Q: What does vdW-DF3-opt2 give for ordered GeSe0.5Te0.5 (R3m, No. 160)?
A: The me* is 0.29 m0.

Task: estimate the PBEsol result for the (10-11) surface of Co2NiCu2 (R-3m, No. 166) (6.4 Å film).
Answer: density of states N(E) averaged over approximately EF ± 0.2 eV 1.026 states/eV per atom, spin polarization near EF -67.96 % and maximum site-projected spin moment 1.845 Bohr magnetons

Task: estimate the r2SCAN result for a neutral Si vacancy (site 6 of 6) in ordered Sn0.5Si1.5GeC (Pm, No. 6) (32-atom cell).
Answer: mean radial displacement of the defect's first coordination shell (positive outward) 0.205 Å and largest displacement of a host atom 0.646 Å

Q: What does SevenNet-0 (machine-learned potential) give for PuPd2 (Fd-3m, No. 227)?
A: The average volume per atom is 20.9 Å³ per atom.

Q: What does HSE06+D3(BJ) give for a sheet of Hf2TaS4Se2 (C2/m) (4 layers)?
A: The calculated Eg is 0.00 eV.

Task: estimate the sX-LDA result for a freestanding sheet of ZrPtSSe3 (Cm, No. 8) (2 layers).
Answer: calculated lowest direct band-gap energy E_dir 0.844 eV

Task: estimate the r2SCAN result for Mg2La3In4 (C2/m, No. 12).
Answer: a 11.78 Å, b 4.979 Å and unit-cell edge length c 9.541 Å

Task: estimate the r2SCAN result for the (11-20) surface of SrSn2Te3 (P-3m1, No. 164) (11.3 Å film).
Answer: valence band maximum below the vacuum level 4.10 eV

Q: What does HSE06 give for a Ge-on-B substitution in beta-CaB2H8 (P42/m, No. 84) (1 in 8)?
A: The calculated widest gap in the density of states around EF is 3.807 eV, the calculated HOMO-LUMO energy gap ΔEHL is 1.533 eV, the total spin magnetic moment of the cell is 1 Bohr magnetons and the maximum site-projected spin moment is 0.128 Bohr magnetons.

Task: estimate the HSE06 result for a Ga-on-Hg substitution (site 1 of 2) in ordered Cd0.625Hg0.375Te (Fmm2, No. 42) (1 in 6) (remark: doubtful).
Answer: total spin magnetic moment of the cell 0.250 Bohr magnetons and maximum site-projected spin moment 0.061 Bohr magnetons

Task: estimate the r²SCAN+rVV10 result for the (11-20) surface of ZrNi2Sn (P63/mmc, No. 194) (10.6 Å film).
Answer: density of states N(E) averaged over approximately EF ± 0.2 eV 0.663 states/eV per atom

Task: estimate the r2SCAN result for HfAuN (I4/mmm, No. 139).
Answer: average volume per atom 16.1 Å³ per atom

Q: What does r2SCAN give for a Li-on-Ca substitution in ordered Ba0.875Ca0.125 (Fm-3m, No. 225) (1 in 4)?
A: The a is 12.64 Å, the average bond length at the dopant site (12 nearest neighbors) is 4.435 Å and the relative change in volume per atom is -0.499 %.

Q: What does HSE06 give for ordered CdSe0.125Te0.875 (P3m1, No. 156)?
A: The calculated widest gap in the density of states around EF is 1.306 eV and the calculated HOMO-LUMO energy gap ΔEHL is 1.306 eV.

Q: What does RS-DDH give for Sr2PoS (P4/mmm, No. 123)?
A: The calculated Eg is 2.93 eV.

Task: estimate the SOGGA result for the (110) surface of RbKCdO2 (I4mm, No. 107) (8.5 Å film) (remark: doubtful: it includes the strain energy of another functional's geometry).
Answer: surface formation energy 0.18 J/m²

Task: estimate the HSE06 result for a Hg-on-Au substitution in ZrAuGe2 (C2/m, No. 12) (1 in 8).
Answer: density of states N(E) averaged over approximately EF ± 0.4 eV 0.353 states/eV per atom

Q: What does PBEsol give for the (111) surface of Cs2BiF6 (Fm-3m) (21.5 Å film)?
A: The surface formation energy is 0.05 J/m².

Task: estimate the GAM result for Ca2RhPt3Ga4 (P-4m2).
Answer: density of states N(E) averaged over approximately EF ± 0.4 eV 0.407 states/eV per atom

Task: estimate the HSE06 result for Hg2Mg4SSe5 (Cm, No. 8).
Answer: calculated Eg 2.02 eV

Q: What does r2SCAN give for Ge substituting for P in ZnSiPAs (I212121) (1 in 8)?
A: The ΔE_sub is 1.72 eV.

Q: What does r2SCAN give for the (110) surface of SrLa4Ag5 (P4/mmm, No. 123) (10.7 Å film) (remark: doubtful: the cells may differ in a second way, such as a distortion that only some of them made, so their differences needn't come from the stated change)?
A: The workfunction is 2.81 eV.

Q: What does HISS give for the (110) surface of Mo8Ru (I4/mmm, No. 139) (19.8 Å film) (remark: doubtful: it includes the strain energy of another functional's geometry)?
A: The surface formation energy is 3.58 J/m².

Q: What does HSE06 give for the (10-10) surface of Y3PTe2 (P-3m1, No. 164) (7.1 Å film) (remark: doubtful: it includes the strain energy of another functional's geometry)?
A: The surface formation energy is 1.06 J/m².